r2SCAN+rVV10 predicts that a B3 aluminum phosphide(110) slab (3.9-Å-thick slab) has an ionization energy of 6.30 eV.

GGA-PBEsol predicts that Si replacing Sc (Si_{Sc}) in a sheet of ScTeCl (biaxial strain ε_∥ = +1%, Si doping level 8.33%) (remark: doubtful) has an ionization energy of 4.76 eV.